Q: What does HSE12s give for the neutral Mo vacancy (site 2 of 2) in hexagonal TiMo3Te8 (space group P-6m2) (simulation box of 36 atoms)?
A: The density of states within about 0.4 eV of the Fermi level is 0.367 states/eV per atom.

Task: estimate the optB88-vdW result for A15 Nb3Au (remark: doubtful: the average over energy may be far from the value at the Fermi level itself, and can even change the other way).
Answer: density of states within about 0.4 eV of the Fermi level 1.177 states/eV per atom

Q: What does TPSS give for hexagonal Ta2WMoP4 (space group P-6m2)?
A: The density of states within about 0.4 eV of the Fermi level is 0.420 states/eV per atom.

Q: What does r2SCAN meta-GGA give for the neutral Zn vacancy (site 3 of 3) in tetragonal Ca2Au3Zn4Al (space group P-4m2) (simulation box of 30 atoms)?
A: The density of states within about 0.4 eV of the Fermi level is 0.393 states/eV per atom.

Q: What does HISS give for a Ni substitutional on Pd (site 1 of 7) in orthorhombic Pd13Au3 (space group Amm2) (1-in-26 replacement)?
A: The density of states within about 0.4 eV of the Fermi level is 0.338 states/eV per atom and the largest spin moment on one atom is 1.581 μB.

Q: What does r2SCAN meta-GGA give for a Ni substitutional on Mn in trigonal V3MnGa2C2 (space group P3m1) (1-in-4 replacement)?
A: The density of states within about 0.4 eV of the Fermi level is 0.427 states/eV per atom, the spin polarisation near the Fermi level is -12.04 %, the net spin moment of the cell is 7.743 μB and the largest spin moment on one atom is 2.621 μB.

Q: What does DFT (PBEsol) give for neutral antisite P on the Ni sublattice in tetragonal HfNi4P2 (space group P4_2/mnm) (simulation box of 28 atoms)?
A: The density of states within about 0.4 eV of the Fermi level is 0.588 states/eV per atom.

Q: What does DFT (PBEsol) give for trigonal ZrTiNb2Mn8 (space group P3m1)?
A: The density of states within about 0.4 eV of the Fermi level is 1.417 states/eV per atom, the shear modulus (Hill average) is 61.70 GPa, the Young's modulus (Hill average) is 170.8 GPa, the highest zone-centre vibration of the computed cell is 333.4 cm⁻¹, the energy of mixing from ZrNbMn4 and TiNbMn4 in the P-3m1 structure is 4.204 meV/atom and the Poisson's ratio (Hill average) is 0.384.